Simulation summary

## Ni<sub>2</sub>Pd<sub>3</sub>VSi<sub>2</sub>Ge (Pm)
SevenNet-l3i5 (machine-learned potential) results
Debye temperature from elastic wave velocities: 321.4 K

## WHfO<sub>4</sub> (Cmmm)
DFT-PBE results
Debye temperature from elastic wave velocities: 413.3 K

## Ge4TeSe3 (R3m)
PET-OMAD-S (machine-learned potential) results
Debye temperature from elastic wave velocities: 228.9 K

## Y2InAlO6 (R3)
SevenNet-0 (machine-learned potential) results
Debye temperature from elastic wave velocities: 477.7 K